Relaxed structures from a DFT study of the etch step *In + *OH + HF(g) + NH3(g) → *In-F + H2O(g) + NH3(g) (HF turning OH into H2O, with NH3 as the proton's relay) on hydroxylated bixbyite In2O3(111), with 3.4 bridging OH per nm²

They can include metastable forms, forms that only their symmetry keeps from distorting, and reference structures, such as a clean host or a free molecule. Many lattices were held, and may come from another functional. Learned potentials proposed many of the starting structures, and made any amorphous part.

A slab (1 F, 16 H, 48 In, 1 N and 78 O atoms), relaxed in r2SCAN+rVV10 with the first 49 atoms held:
144
Lattice="14.3236 0 0 -7.1618 12.4046 0 0 0 25" pbc="T T F"
H 4.276 0.312 6.001
H 11.913 3.546 6
H 5.291 8.563 6
H 0.086 6.326 6.257
H -1.729 9.163 6.256
H 1.632 9.319 6.257
O 4.125 0.157 6.938
O 12.12 3.493 6.937
O 5.232 8.755 6.94
O -0.043 6.332 7.211
O 1.694 9.202 7.211
O -1.659 9.272 7.21
O 3.449 5.996 7.622
O -3.697 6.417 7.621
O 0.241 12.394 7.621
O 8.838 3.029 7.812
O 5.363 3.233 7.812
O 7.277 6.14 7.812
O 10.528 0.131 7.859
O 2.008 3.218 7.858
O 8.942 9.053 7.859
In -1.904 5.331 8.169
In 3.492 8.091 8.17
In -1.595 11.385 8.169
In 3.666 1.933 8.328
In 7.031 1.986 8.265
In 10.812 2.209 8.328
In 9.084 5.096 8.264
In 5.364 5.319 8.264
In 7 8.26 8.328
In -0.003 8.269 8.389
In 1.7 5.216 8.525
In -3.497 8.32 8.525
In 1.79 11.269 8.525
In 0.347 2.245 8.673
In -5.394 10.978 8.673
In 5.04 11.583 8.672
O 1.87 0.644 8.817
O 12.826 1.298 8.816
O 6.782 10.46 8.818
O -0.257 4.351 9.133
O 3.517 10.007 9.134
O -3.268 10.448 9.133
O 5.279 0.783 9.196
O 11.002 4.181 9.196
O 5.197 7.437 9.195
O -1.653 7.294 9.305
O 1.667 7.327 9.305
O -0.021 10.185 9.306
O 7.314 2.26 10.331
O 5.453 4.96 10.345
O 8.702 5.226 10.333
O 10.538 1.828 10.528
O 3.483 2.351 10.533
O 7.457 8.216 10.555
O 1.945 4.884 10.697
O -3.914 8.28 10.719
O 1.952 11.646 10.697
O 0.286 2.022 10.85
O -5.548 11.134 10.864
O 5.26 11.646 10.854
In 2.055 0.875 11.173
In 5.408 1.301 11.208
In 12.535 1.342 11.172
In 10.475 4.001 11.184
In 5.57 7.077 11.216
In 6.888 10.192 11.178
In -0.004 4.142 11.325
In 3.564 10.331 11.324
In 7.163 4.147 11.38
In -3.556 10.326 11.359
In 8.74 1.191 11.479
In 3.817 4.228 11.483
In 1.785 6.93 11.467
In 8.904 6.999 11.534
In -2.058 7.391 11.458
In 0.256 10.493 11.469
O -0.293 6.247 11.78
O 1.894 9.02 11.787
O -1.592 9.518 11.825
O -1.946 3.381 11.962
O 5.191 9.042 11.956
O -3.264 12.387 11.965
O 6.858 0.075 12.143
O 10.801 5.882 12.069
O 3.773 6.432 12.157
O 5.604 3.057 12.398
O 8.877 3.327 12.407
O 7.037 6.067 12.414
O 12.634 0.929 13.32
O 1.645 1.015 13.305
O 7.176 10.496 13.33
O 9.126 0.842 13.488
O 0.268 3.955 13.499
O 3.333 4.085 13.492
O 3.603 10.661 13.508
O 9.125 7.473 13.646
O -3.833 10.188 13.561
O -1.984 7.516 13.718
O 0.385 10.273 13.739
O 1.473 6.99 13.814
In -0.359 6.048 13.99
In 2.071 9.101 13.996
In -1.678 3.017 14.126
In 5.333 9.406 14.122
In -1.69 9.596 14.075
In -3.673 12.353 14.118
In -0.007 0.026 14.222
In 10.678 6.122 14.195
In 7.313 0.004 14.341
In 3.486 6.068 14.358
In 10.828 0.157 14.497
In 1.891 2.94 14.481
In 8.956 2.905 14.48
In 5.229 3.171 14.476
In 7.283 6.28 14.5
In 8.716 9.375 14.498
O -1.983 4.996 14.831
O 3.749 8.152 14.823
O 7.039 2.111 14.942
O 8.96 5.006 14.936
O 5.471 5.238 14.938
O -1.794 11.628 14.876
O 6.877 8.289 15.026
O 3.675 1.844 15.079
O 10.894 2.247 15.083
O 0.002 1.972 15.42
O 5.458 11.461 15.431
O -5.5 11.58 15.38
O 2.16 4.796 15.72
O 1.915 11.88 15.724
F -0.921 8.843 15.915
H -5.454 11.444 16.333
H -0.143 1.968 16.372
O -4.644 9.065 16.37
H 5.514 11.339 16.386
H -2.285 11.113 16.468
H 2.308 4.786 16.671
H 1.862 12.004 16.677
H 9.212 8.418 16.908
H -1.739 9.657 16.97
H -3.421 9.886 16.983
N -2.486 10.373 17.193
H -2.43 10.733 18.137

A slab (1 F, 16 H, 48 In, 1 N and 78 O atoms), relaxed in r2SCAN+rVV10 with the first 49 atoms held:
144
Lattice="14.3236 0 0 -7.1618 12.4046 0 0 0 25" pbc="T T F"
H 4.276 0.312 6.001
H 11.913 3.546 6
H 5.291 8.563 6
H 0.086 6.326 6.257
H -1.729 9.163 6.256
H 1.632 9.319 6.257
O 4.125 0.157 6.938
O 12.12 3.493 6.937
O 5.232 8.755 6.94
O -0.043 6.332 7.211
O 1.694 9.202 7.211
O -1.659 9.272 7.21
O 3.449 5.996 7.622
O -3.697 6.417 7.621
O 0.241 12.394 7.621
O 8.838 3.029 7.812
O 5.363 3.233 7.812
O 7.277 6.14 7.812
O 10.528 0.131 7.859
O 2.008 3.218 7.858
O 8.942 9.053 7.859
In -1.904 5.331 8.169
In 3.492 8.091 8.17
In -1.595 11.385 8.169
In 3.666 1.933 8.328
In 7.031 1.986 8.265
In 10.812 2.209 8.328
In 9.084 5.096 8.264
In 5.364 5.319 8.264
In 7 8.26 8.328
In -0.003 8.269 8.389
In 1.7 5.216 8.525
In -3.497 8.32 8.525
In 1.79 11.269 8.525
In 0.347 2.245 8.673
In -5.394 10.978 8.673
In 5.04 11.583 8.672
O 1.87 0.644 8.817
O 12.826 1.298 8.816
O 6.782 10.46 8.818
O -0.257 4.351 9.133
O 3.517 10.007 9.134
O -3.268 10.448 9.133
O 5.279 0.783 9.196
O 11.002 4.181 9.196
O 5.197 7.437 9.195
O -1.653 7.294 9.305
O 1.667 7.327 9.305
O -0.021 10.185 9.306
O 7.314 2.264 10.329
O 5.449 4.959 10.345
O 8.698 5.222 10.33
O 10.538 1.829 10.53
O 3.482 2.35 10.535
O 7.456 8.216 10.552
O 1.944 4.885 10.698
O -3.915 8.282 10.717
O 1.954 11.645 10.696
O 0.287 2.021 10.854
O -5.549 11.131 10.865
O 5.257 11.647 10.853
In 2.055 0.872 11.174
In 5.409 1.301 11.207
In 12.535 1.343 11.173
In 10.475 4 11.184
In 5.565 7.075 11.215
In 6.882 10.193 11.164
In -0.003 4.144 11.329
In 3.561 10.331 11.325
In 7.16 4.146 11.382
In -3.551 10.325 11.359
In 8.738 1.191 11.479
In 3.815 4.226 11.486
In 1.784 6.931 11.468
In 8.904 6.994 11.52
In -2.058 7.395 11.461
In 0.255 10.495 11.472
O -0.293 6.249 11.786
O 1.897 9.019 11.788
O -1.594 9.522 11.835
O -1.944 3.382 11.961
O 5.192 9.041 11.957
O -3.266 12.385 11.959
O 6.864 0.081 12.133
O 10.8 5.882 12.066
O 3.771 6.43 12.159
O 5.6 3.056 12.401
O 8.876 3.332 12.408
O 7.032 6.067 12.412
O 12.638 0.933 13.322
O 1.652 1.004 13.317
O 7.163 10.507 13.315
O 9.125 0.848 13.49
O 0.269 3.956 13.507
O 3.335 4.084 13.497
O 3.607 10.665 13.507
O 9.115 7.471 13.624
O -3.849 10.187 13.569
O -1.997 7.521 13.712
O 0.398 10.28 13.73
O 1.475 6.992 13.819
In -0.363 6.062 13.997
In 2.071 9.104 14.001
In -1.676 3.023 14.124
In 5.329 9.412 14.121
In -1.675 9.604 14.102
In -3.658 12.354 14.116
In -0.006 0.028 14.226
In 10.677 6.129 14.194
In 7.311 0.008 14.344
In 3.484 6.07 14.359
In 8.695 9.377 14.428
In 10.827 0.162 14.498
In 1.892 2.944 14.488
In 8.957 2.91 14.481
In 5.228 3.171 14.482
In 7.283 6.282 14.495
O -1.983 5.001 14.832
O 3.755 8.155 14.822
O -1.788 11.639 14.827
O 7.04 2.122 14.943
O 8.963 5.016 14.936
O 5.472 5.245 14.938
O 6.895 8.307 15.037
O 3.669 1.843 15.091
O 10.898 2.254 15.081
O 0.014 1.961 15.431
O -5.523 11.502 15.402
O 5.464 11.462 15.431
O 2.168 4.799 15.725
O 1.923 11.884 15.716
F -0.917 8.83 15.895
O -4.581 8.782 16.295
H -0.142 1.971 16.382
H 5.521 11.34 16.385
H -5.469 11.557 16.362
H 2.311 4.796 16.677
H -2.519 11.05 16.655
H 1.863 11.948 16.673
H -3.827 9.46 16.774
H 9.163 8.394 16.959
H -1.937 9.615 17.094
N -2.746 10.241 17.247
H -2.78 10.54 18.215

A slab (1 F, 16 H, 48 In, 1 N and 78 O atoms), relaxed in r2SCAN+rVV10 with the first 49 atoms held:
144
Lattice="14.3236 0 0 -7.1618 12.4046 0 0 0 25" pbc="T T F"
H 4.276 0.312 6.001
H 11.913 3.546 6
H 5.291 8.563 6
H 0.086 6.326 6.257
H -1.729 9.163 6.256
H 1.632 9.319 6.257
O 4.125 0.157 6.938
O 12.12 3.493 6.937
O 5.232 8.755 6.94
O -0.043 6.332 7.211
O 1.694 9.202 7.211
O -1.659 9.272 7.21
O 3.449 5.996 7.622
O -3.697 6.417 7.621
O 0.241 12.394 7.621
O 8.838 3.029 7.812
O 5.363 3.233 7.812
O 7.277 6.14 7.812
O 10.528 0.131 7.859
O 2.008 3.218 7.858
O 8.942 9.053 7.859
In -1.904 5.331 8.169
In 3.492 8.091 8.17
In -1.595 11.385 8.169
In 3.666 1.933 8.328
In 7.031 1.986 8.265
In 10.812 2.209 8.328
In 9.084 5.096 8.264
In 5.364 5.319 8.264
In 7 8.26 8.328
In -0.003 8.269 8.389
In 1.7 5.216 8.525
In -3.497 8.32 8.525
In 1.79 11.269 8.525
In 0.347 2.245 8.673
In -5.394 10.978 8.673
In 5.04 11.583 8.672
O 1.87 0.644 8.817
O 12.826 1.298 8.816
O 6.782 10.46 8.818
O -0.257 4.351 9.133
O 3.517 10.007 9.134
O -3.268 10.448 9.133
O 5.279 0.783 9.196
O 11.002 4.181 9.196
O 5.197 7.437 9.195
O -1.653 7.294 9.305
O 1.667 7.327 9.305
O -0.021 10.185 9.306
O 7.331 2.24 10.338
O 5.455 4.936 10.332
O 8.727 5.194 10.346
O 3.472 2.356 10.528
O 7.454 8.207 10.53
O 10.547 1.833 10.555
O 1.938 4.89 10.695
O -3.907 8.275 10.697
O 1.963 11.644 10.721
O -5.557 11.146 10.848
O 0.295 2.025 10.852
O 5.258 11.644 10.859
In 2.052 0.875 11.18
In 5.388 1.317 11.187
In 12.547 1.343 11.171
In 10.503 4.036 11.216
In 5.57 7.073 11.214
In 6.892 10.182 11.179
In 0.004 4.149 11.32
In -3.582 10.337 11.318
In 7.163 4.123 11.38
In 3.57 10.322 11.354
In 8.769 1.184 11.531
In 3.814 4.232 11.473
In 1.791 6.943 11.476
In 8.907 6.98 11.48
In -2.058 7.388 11.463
In 0.274 10.471 11.468
O -0.286 6.263 11.79
O 1.879 9.028 11.839
O -1.605 9.532 11.776
O -1.924 3.391 11.951
O 5.2 9.041 11.965
O -3.265 12.394 11.968
O 6.85 0.072 12.078
O 3.768 6.417 12.127
O 10.85 5.915 12.15
O 5.603 3.037 12.406
O 8.891 3.27 12.408
O 6.996 6.021 12.397
O 1.639 0.993 13.328
O 12.676 0.95 13.314
O 7.23 10.465 13.306
O 0.274 3.958 13.504
O 3.322 4.075 13.481
O 9.04 7.467 13.485
O -3.883 10.194 13.49
O 3.588 10.657 13.542
O 9.065 0.749 13.634
O 1.5 6.988 13.847
O -1.855 7.631 13.821
O 0.33 10.304 13.812
In -0.333 6.045 13.98
In -1.785 9.694 13.963
In -1.674 3.075 14.119
In 2.088 9.099 14.085
In 5.396 9.413 14.148
In -3.727 12.349 14.135
In 7.121 0.079 14.199
In -7.147 12.383 14.244
In 3.521 6.055 14.34
In -3.659 6.341 14.357
In 10.94 0.182 14.464
In 1.882 2.945 14.505
In 8.95 2.955 14.492
In 5.201 3.18 14.48
In 7.285 6.286 14.48
In 8.768 9.285 14.487
O -1.985 5.072 14.819
O 3.867 8.093 14.757
O -1.856 11.618 14.831
O 7.02 2.12 14.935
O 8.958 5.041 14.931
O 5.481 5.224 14.936
O 10.895 2.304 15.002
O 3.659 1.843 15.084
O 6.951 8.291 15.086
O 0.019 1.948 15.426
O -5.457 11.408 15.425
O 5.568 11.394 15.358
O 2.184 4.789 15.741
O -4.068 8.133 15.725
N 1.826 9.452 16.344
H 5.454 11.306 16.332
H -0.134 1.94 16.379
H -5.413 11.525 16.381
O 2.831 12.134 16.387
H 1.998 10.449 16.532
H 2.423 4.709 16.67
H -4.239 7.974 16.659
H 9.72 0.575 16.762
H 2.579 8.918 16.771
H 0.946 9.185 16.772
H 3.763 11.663 17.214
F 4.559 11.25 17.761

A slab (1 F, 16 H, 48 In, 1 N and 78 O atoms), relaxed in r2SCAN+rVV10 with the first 49 atoms held:
144
Lattice="14.3236 0 0 -7.1618 12.4046 0 0 0 25" pbc="T T F"
H 4.276 0.312 6.001
H 11.913 3.546 6
H 5.291 8.563 6
H 0.086 6.326 6.257
H -1.729 9.163 6.256
H 1.632 9.319 6.257
O 4.125 0.157 6.938
O 12.12 3.493 6.937
O 5.232 8.755 6.94
O -0.043 6.332 7.211
O 1.694 9.202 7.211
O -1.659 9.272 7.21
O 3.449 5.996 7.622
O -3.697 6.417 7.621
O 0.241 12.394 7.621
O 8.838 3.029 7.812
O 5.363 3.233 7.812
O 7.277 6.14 7.812
O 10.528 0.131 7.859
O 2.008 3.218 7.858
O 8.942 9.053 7.859
In -1.904 5.331 8.169
In 3.492 8.091 8.17
In -1.595 11.385 8.169
In 3.666 1.933 8.328
In 7.031 1.986 8.265
In 10.812 2.209 8.328
In 9.084 5.096 8.264
In 5.364 5.319 8.264
In 7 8.26 8.328
In -0.003 8.269 8.389
In 1.7 5.216 8.525
In -3.497 8.32 8.525
In 1.79 11.269 8.525
In 0.347 2.245 8.673
In -5.394 10.978 8.673
In 5.04 11.583 8.672
O 1.87 0.644 8.817
O 12.826 1.298 8.816
O 6.782 10.46 8.818
O -0.257 4.351 9.133
O 3.517 10.007 9.134
O -3.268 10.448 9.133
O 5.279 0.783 9.196
O 11.002 4.181 9.196
O 5.197 7.437 9.195
O -1.653 7.294 9.305
O 1.667 7.327 9.305
O -0.021 10.185 9.306
O 7.31 2.251 10.333
O 5.46 4.952 10.344
O 8.713 5.229 10.346
O 10.557 1.84 10.526
O 3.484 2.344 10.53
O 7.448 8.204 10.549
O 1.938 4.882 10.697
O -3.918 8.279 10.706
O 1.961 11.647 10.694
O 0.291 2.02 10.856
O -5.555 11.144 10.851
O 5.262 11.648 10.852
In 2.058 0.877 11.184
In 5.422 1.28 11.209
In 12.536 1.345 11.181
In 10.506 4.055 11.213
In 5.574 7.064 11.229
In 6.888 10.188 11.173
In 0.001 4.138 11.329
In -3.584 10.332 11.323
In 3.574 10.337 11.318
In 7.167 4.144 11.402
In 8.762 1.2 11.47
In 3.819 4.217 11.47
In 1.78 6.931 11.457
In 8.894 6.985 11.522
In -2.065 7.389 11.457
In 0.27 10.489 11.458
O -0.302 6.257 11.79
O 1.889 9.028 11.785
O -1.602 9.52 11.782
O 5.188 9.039 11.947
O -1.933 3.392 11.969
O -3.258 12.38 11.964
O 6.877 0.044 12.15
O 3.755 6.421 12.146
O 10.849 5.934 12.155
O 5.608 3.031 12.395
O 8.897 3.304 12.369
O 6.971 6.022 12.483
O 12.652 0.944 13.324
O 1.661 0.997 13.332
O 7.194 10.516 13.301
O 9.145 0.836 13.48
O 0.276 3.951 13.514
O 3.338 4.05 13.473
O 9.027 7.477 13.53
O -3.879 10.199 13.517
O 3.612 10.666 13.504
O 1.468 6.987 13.818
O 0.375 10.209 13.819
O -1.873 7.633 13.877
In -0.357 6.032 13.98
In 2.112 9.092 13.977
In -1.752 9.7 13.956
In -1.687 3.049 14.141
In 5.354 9.426 14.109
In -3.675 12.344 14.134
In 0.006 0.013 14.226
In 3.436 6.047 14.334
In 7.339 -0.001 14.353
In 8.994 2.917 14.448
In 10.665 6.328 14.365
In 10.85 0.166 14.497
In 1.896 2.944 14.513
In 5.227 3.108 14.46
In 8.738 9.318 14.481
In 7.33 6.298 14.597
O -1.988 5.047 14.826
O 9.04 4.979 14.849
O 3.781 8.127 14.781
O -1.781 11.611 14.811
O 7.063 2.111 14.922
O 5.429 5.191 14.979
O 6.891 8.377 15.044
O 3.67 1.822 15.097
O 10.916 2.241 15.095
O 0.033 1.948 15.434
O -5.489 11.423 15.432
O 5.473 11.472 15.426
O 2.206 4.791 15.749
O 1.931 11.876 15.724
O -4.296 8.017 15.823
H 5.128 5.253 16.265
H -0.11 1.962 16.388
H 5.533 11.331 16.378
H -5.428 11.551 16.386
H -3.73 8.318 16.541
H 2.674 4.723 16.594
H 1.865 12.054 16.668
N 7.524 6.286 16.896
H 8.134 7.071 17.104
H 7.982 5.43 17.189
F 4.793 5.311 17.267
H 6.627 6.371 17.369

A slab (1 F, 16 H, 48 In, 1 N and 78 O atoms), relaxed in r2SCAN+rVV10 with the first 49 atoms held:
144
Lattice="14.3236 0 0 -7.1618 12.4046 0 0 0 25" pbc="T T F"
H 4.276 0.312 6.001
H 11.913 3.546 6
H 5.291 8.563 6
H 0.086 6.326 6.257
H -1.729 9.163 6.256
H 1.632 9.319 6.257
O 4.125 0.157 6.938
O 12.12 3.493 6.937
O 5.232 8.755 6.94
O -0.043 6.332 7.211
O 1.694 9.202 7.211
O -1.659 9.272 7.21
O 3.449 5.996 7.622
O -3.697 6.417 7.621
O 0.241 12.394 7.621
O 8.838 3.029 7.812
O 5.363 3.233 7.812
O 7.277 6.14 7.812
O 10.528 0.131 7.859
O 2.008 3.218 7.858
O 8.942 9.053 7.859
In -1.904 5.331 8.169
In 3.492 8.091 8.17
In -1.595 11.385 8.169
In 3.666 1.933 8.328
In 7.031 1.986 8.265
In 10.812 2.209 8.328
In 9.084 5.096 8.264
In 5.364 5.319 8.264
In 7 8.26 8.328
In -0.003 8.269 8.389
In 1.7 5.216 8.525
In -3.497 8.32 8.525
In 1.79 11.269 8.525
In 0.347 2.245 8.673
In -5.394 10.978 8.673
In 5.04 11.583 8.672
O 1.87 0.644 8.817
O 12.826 1.298 8.816
O 6.782 10.46 8.818
O -0.257 4.351 9.133
O 3.517 10.007 9.134
O -3.268 10.448 9.133
O 5.279 0.783 9.196
O 11.002 4.181 9.196
O 5.197 7.437 9.195
O -1.653 7.294 9.305
O 1.667 7.327 9.305
O -0.021 10.185 9.306
O 7.316 2.239 10.339
O 5.445 4.941 10.336
O 8.718 5.214 10.337
O 10.551 1.844 10.535
O 3.482 2.339 10.534
O 7.448 8.214 10.533
O 1.937 4.879 10.699
O -3.908 8.278 10.699
O 1.96 11.65 10.698
O 0.286 2.02 10.853
O -5.558 11.139 10.857
O 5.261 11.647 10.856
In 2.054 0.874 11.183
In 5.413 1.277 11.217
In 12.535 1.343 11.191
In 10.503 4.05 11.214
In 5.557 7.068 11.213
In 6.884 10.182 11.179
In -0.003 4.135 11.33
In -3.581 10.329 11.324
In 3.575 10.337 11.327
In 7.159 4.133 11.38
In 8.763 1.202 11.486
In 3.815 4.213 11.482
In 1.784 6.925 11.465
In 8.898 6.99 11.488
In -2.061 7.383 11.458
In 0.275 10.493 11.456
O -0.297 6.253 11.794
O 1.886 9.026 11.788
O -1.589 9.518 11.772
O -1.937 3.387 11.971
O 5.182 9.031 11.96
O -3.261 12.373 11.977
O 6.866 0.04 12.167
O 10.84 5.932 12.153
O 3.759 6.422 12.151
O 5.603 3.035 12.396
O 8.889 3.336 12.402
O 6.992 6.035 12.396
O 12.651 0.937 13.343
O 1.644 0.996 13.315
O 7.169 10.473 13.315
O 9.138 0.846 13.49
O 0.262 3.944 13.515
O 3.322 4.066 13.487
O 9.028 7.497 13.498
O -3.848 10.17 13.512
O 3.605 10.663 13.513
O 1.482 6.981 13.832
O 0.378 10.217 13.835
O -1.874 7.627 13.863
In -1.737 9.693 13.938
In -0.351 6.026 13.986
In 2.114 9.084 13.977
In -1.692 3.046 14.147
In 5.362 9.409 14.136
In -3.709 12.329 14.145
In -7.15 12.394 14.25
In 7.337 0.01 14.363
In 3.493 6.045 14.358
In 10.649 6.349 14.354
In 10.844 0.171 14.503
In 1.89 2.922 14.5
In 8.967 2.956 14.482
In 5.232 3.156 14.475
In 7.272 6.286 14.476
In 8.739 9.321 14.494
O -2.014 5.054 14.81
O 3.784 8.134 14.807
O 7.056 2.116 14.937
O 8.956 5.057 14.941
O 5.466 5.226 14.928
O -1.79 11.59 14.874
O 3.685 1.823 15.066
O 10.891 2.265 15.089
O 6.91 8.295 15.08
O 0.038 1.939 15.437
O -5.491 11.405 15.365
O 5.465 11.445 15.433
O 2.169 4.782 15.731
O 1.926 11.899 15.745
O -4.164 8.12 15.841
H -0.042 1.901 16.397
H 5.564 11.324 16.385
H -5.396 11.496 16.364
H 9.68 7.77 16.603
H -2.403 10.95 16.564
H 2.373 4.734 16.671
H 1.876 12.146 16.674
H -3.209 9.506 16.836
N -2.921 10.397 17.27
H -3.975 10.994 17.622
F -4.999 11.5 17.829
H -2.31 10.205 18.056

A slab (1 F, 11 H, 48 In and 77 O atoms), relaxed in r2SCAN+rVV10 with the first 49 atoms held:
137
Lattice="14.3236 0 0 -7.1618 12.4046 0 0 0 25" pbc="T T F"
H 4.276 0.312 6.001
H 11.913 3.546 6
H 5.291 8.563 6
H 0.086 6.326 6.257
H -1.729 9.163 6.256
H 1.632 9.319 6.257
O 4.125 0.157 6.938
O 12.12 3.493 6.937
O 5.232 8.755 6.94
O -0.043 6.332 7.211
O 1.694 9.202 7.211
O -1.659 9.272 7.21
O 3.449 5.996 7.622
O -3.697 6.417 7.621
O 0.241 12.394 7.621
O 8.838 3.029 7.812
O 5.363 3.233 7.812
O 7.277 6.14 7.812
O 10.528 0.131 7.859
O 2.008 3.218 7.858
O 8.942 9.053 7.859
In -1.904 5.331 8.169
In 3.492 8.091 8.17
In -1.595 11.385 8.169
In 3.666 1.933 8.328
In 7.031 1.986 8.265
In 10.812 2.209 8.328
In 9.084 5.096 8.264
In 5.364 5.319 8.264
In 7 8.26 8.328
In -0.003 8.269 8.389
In 1.7 5.216 8.525
In -3.497 8.32 8.525
In 1.79 11.269 8.525
In 0.347 2.245 8.673
In -5.394 10.978 8.673
In 5.04 11.583 8.672
O 1.87 0.644 8.817
O 12.826 1.298 8.816
O 6.782 10.46 8.818
O -0.257 4.351 9.133
O 3.517 10.007 9.134
O -3.268 10.448 9.133
O 5.279 0.783 9.196
O 11.002 4.181 9.196
O 5.197 7.437 9.195
O -1.653 7.294 9.305
O 1.667 7.327 9.305
O -0.021 10.185 9.306
O 7.315 2.246 10.336
O 5.446 4.943 10.336
O 8.715 5.212 10.335
O 10.549 1.841 10.533
O 3.479 2.343 10.534
O 7.449 8.215 10.535
O 1.939 4.881 10.699
O -3.91 8.281 10.7
O 1.96 11.645 10.698
O 0.289 2.018 10.858
O -5.56 11.141 10.857
O 5.263 11.646 10.856
In 2.055 0.874 11.185
In 5.417 1.282 11.213
In 12.534 1.343 11.184
In 10.501 4.047 11.212
In 5.561 7.068 11.213
In 6.885 10.185 11.177
In -0.002 4.138 11.327
In -3.579 10.333 11.324
In 3.573 10.335 11.325
In 7.159 4.134 11.384
In 8.759 1.198 11.481
In 3.816 4.215 11.481
In 1.785 6.927 11.466
In 8.9 6.985 11.481
In -2.058 7.39 11.462
In 0.266 10.487 11.466
O -0.295 6.253 11.794
O 1.889 9.025 11.789
O -1.603 9.522 11.79
O -1.936 3.386 11.964
O 5.19 9.035 11.96
O -3.262 12.383 11.965
O 10.843 5.93 12.144
O 6.872 0.045 12.151
O 3.762 6.424 12.151
O 5.599 3.037 12.398
O 8.89 3.33 12.398
O 6.99 6.034 12.4
O 12.644 0.937 13.335
O 1.652 0.976 13.339
O 7.18 10.485 13.324
O 9.131 0.844 13.488
O 0.264 3.939 13.512
O 3.327 4.069 13.489
O 9.024 7.476 13.495
O -3.88 10.199 13.511
O 3.611 10.662 13.51
O 1.488 6.98 13.831
O 0.37 10.206 13.828
O -1.875 7.621 13.852
In -0.347 6.028 13.987
In 2.109 9.09 13.983
In -1.765 9.686 13.98
In -1.698 3.048 14.134
In 5.362 9.407 14.13
In -3.67 12.345 14.137
In 7.159 12.401 14.241
In 10.653 6.339 14.345
In 7.33 0.003 14.356
In 3.496 6.052 14.356
In 10.834 0.169 14.498
In 1.891 2.931 14.497
In 8.965 2.951 14.479
In 5.235 3.162 14.479
In 7.282 6.283 14.485
In 8.746 9.302 14.467
O -2.009 5.051 14.804
O 3.784 8.14 14.81
O -1.784 11.609 14.811
O 7.054 2.119 14.93
O 8.966 5.049 14.925
O 5.468 5.234 14.929
O 3.675 1.835 15.083
O 10.893 2.261 15.084
O 6.919 8.304 15.068
O 0.029 1.936 15.437
O -5.5 11.383 15.433
O 5.466 11.453 15.434
O 2.163 4.787 15.728
F -4.128 8.133 15.693
O 1.928 11.883 15.729
H -0.111 1.944 16.391
H 5.533 11.322 16.387
H -5.424 11.466 16.391
H 2.351 4.752 16.672
H 1.864 12.07 16.671

A slab (1 F, 11 H, 48 In and 77 O atoms), relaxed in r2SCAN+rVV10 with the first 49 atoms held:
137
Lattice="14.3236 0 0 -7.1618 12.4046 0 0 0 25" pbc="T T F"
H 4.276 0.312 6.001
H 11.913 3.546 6
H 5.291 8.563 6
H 0.086 6.326 6.257
H -1.729 9.163 6.256
H 1.632 9.319 6.257
O 4.125 0.157 6.938
O 12.12 3.493 6.937
O 5.232 8.755 6.94
O -0.043 6.332 7.211
O 1.694 9.202 7.211
O -1.659 9.272 7.21
O 3.449 5.996 7.622
O -3.697 6.417 7.621
O 0.241 12.394 7.621
O 8.838 3.029 7.812
O 5.363 3.233 7.812
O 7.277 6.14 7.812
O 10.528 0.131 7.859
O 2.008 3.218 7.858
O 8.942 9.053 7.859
In -1.904 5.331 8.169
In 3.492 8.091 8.17
In -1.595 11.385 8.169
In 3.666 1.933 8.328
In 7.031 1.986 8.265
In 10.812 2.209 8.328
In 9.084 5.096 8.264
In 5.364 5.319 8.264
In 7 8.26 8.328
In -0.003 8.269 8.389
In 1.7 5.216 8.525
In -3.497 8.32 8.525
In 1.79 11.269 8.525
In 0.347 2.245 8.673
In -5.394 10.978 8.673
In 5.04 11.583 8.672
O 1.87 0.644 8.817
O 12.826 1.298 8.816
O 6.782 10.46 8.818
O -0.257 4.351 9.133
O 3.517 10.007 9.134
O -3.268 10.448 9.133
O 5.279 0.783 9.196
O 11.002 4.181 9.196
O 5.197 7.437 9.195
O -1.653 7.294 9.305
O 1.667 7.327 9.305
O -0.021 10.185 9.306
O 7.315 2.245 10.335
O 5.446 4.94 10.335
O 8.716 5.213 10.335
O 10.548 1.842 10.531
O 3.481 2.344 10.531
O 7.449 8.215 10.534
O 1.941 4.881 10.698
O -3.909 8.28 10.699
O 1.963 11.643 10.702
O 0.288 2.019 10.856
O -5.564 11.141 10.86
O 5.263 11.646 10.858
In 2.058 0.875 11.179
In 5.416 1.28 11.214
In 12.533 1.347 11.177
In 10.501 4.051 11.213
In 5.561 7.064 11.21
In 6.886 10.182 11.18
In 0 4.138 11.326
In -3.582 10.332 11.327
In 3.576 10.336 11.328
In 7.159 4.132 11.383
In 8.758 1.199 11.478
In 3.816 4.214 11.482
In 1.787 6.929 11.467
In 8.902 6.987 11.482
In -2.058 7.39 11.465
In 0.265 10.487 11.467
O -0.291 6.253 11.79
O 1.895 9.029 11.797
O -1.605 9.528 11.791
O -1.935 3.389 11.963
O 5.188 9.03 11.956
O -3.263 12.381 11.964
O 6.873 0.045 12.15
O 10.842 5.93 12.151
O 3.763 6.422 12.151
O 5.599 3.035 12.398
O 8.89 3.331 12.398
O 6.989 6.031 12.397
O 12.64 0.942 13.327
O 1.656 0.985 13.326
O 7.165 10.477 13.34
O 9.13 0.842 13.483
O 0.264 3.939 13.513
O 3.324 4.066 13.489
O 9.021 7.485 13.49
O -3.889 10.203 13.514
O 3.638 10.658 13.534
O 1.488 6.98 13.83
O -1.866 7.621 13.83
O 0.369 10.203 13.829
In -0.347 6.029 13.982
In 2.11 9.091 13.991
In -1.773 9.685 13.982
In -1.696 3.054 14.136
In 5.364 9.384 14.124
In -3.673 12.344 14.137
In -0.002 0.003 14.213
In 7.331 -0.001 14.356
In 3.494 6.046 14.356
In 10.652 6.347 14.357
In 10.84 0.178 14.482
In 1.889 2.928 14.499
In 8.962 2.949 14.479
In 5.233 3.158 14.479
In 7.281 6.277 14.478
In 8.748 9.296 14.502
O -2.006 5.055 14.811
O 3.782 8.132 14.809
O -1.784 11.609 14.811
O 7.052 2.114 14.927
O 8.96 5.045 14.93
O 5.466 5.229 14.93
O 3.673 1.833 15.085
O 10.893 2.262 15.077
O 6.908 8.292 15.073
O 0.014 1.922 15.424
O -5.521 11.411 15.423
F 5.49 11.513 15.419
O 2.161 4.782 15.73
O -4.105 8.133 15.733
O 1.949 11.88 15.711
H -0.144 1.89 16.375
H -5.5 11.522 16.38
H 2.35 4.744 16.674
H -4.238 7.985 16.675
H 1.911 12.017 16.663
